At the PBE0-D3(BJ) level, the gas-phase reaction Ir2Cl6 → 2 IrCl3 (remark: not checked against measurements; an entropy counts only the lowest spin's states; a ground state's spin is unsure) shows an enthalpy of dissociation at 298 K of 216.4 kJ/mol and a Δ$_r$S(298 K, 1 bar) of 216 J/(mol K).